Computed values

r2SCAN+rVV10 predicts that an inhibitor layer of octylphosphonic acid (bound by OctPO3H2 + NH2* → PC8H18O3* + NH3) on amorphous Si$_{3}$N$_{4}$ film surface with NH$_{2}$ and NH site densities of 4.3 and 4.3 nm⁻², respectively (supercell area of 1.16 nm²) (remark: this method missed its lab check on layers' densities and losses; one patch of a glass that a learned potential made; the slab has a lower form) has a coverage-dependent reaction energy per added molecule (0 to 0.9 molecules per nm²) of -1.85 eV, a coverage-dependent reaction energy per added molecule (0.9 to 1.7 molecules per nm²) of -2.33 eV, a coverage-dependent reaction energy per added molecule (1.7 to 2.6 molecules per nm²) of -1.66 eV, a coverage-dependent reaction energy per added molecule (2.6 to 3.4 molecules per nm²) of -1.05 eV and a coverage-dependent reaction energy per added molecule (3.4 to 4.3 molecules per nm²) of -1.69 eV.
r2SCAN+rVV10 gives the polar Pca2₁ phase of HfO$_{2}$ with 6.25 cat.% Gd and compensating vacancies on 1.56% of O sites (single-domain (001) epitaxial film at +3% in-plane biaxial strain, single Hf$_{30}$Gd$_{2}$O$_{63}$ SQS, 1 ∥ long axis, 3 ∥ polarization defined relative to the fluorite phase) (remark: not checked against measurements) a stiffness coefficient C11 of 103 GPa, a stiffness coefficient C22 of 330 GPa, a stiffness coefficient C33 of 321 GPa, a stiffness coefficient C23 of 88 GPa, a stiffness coefficient C13 of 21 GPa and a stiffness coefficient C12 of 8 GPa.
HSE06 predicts that V_O–S complex near the a-HfO$_{2}$/a-InGa$_{3}$Zn$_{2}$O$_{8}$ interface (0.7 Å into the a-InGa$_{3}$Zn$_{2}$O$_{8}$ from interface 1) (remark: one site in one model; the glass itself may hold the carrier; includes a wider rearrangement of the stack; this method missed its lab check) has a trap energy E$_{T}$ − E$_{V}$ for the +4/0 transition, with respect to the a-InGa$_{3}$Zn$_{2}$O$_{8}$ valence band of 2.38 eV.
r2SCAN+rVV10 with HSE06 band edges gives As on In's site in zinc-blende InSb (F-43m) (remark: a charge may not be stable; a lower state may be missing; this method missed its lab check) a most positive thermodynamically stable charge state of 2 e.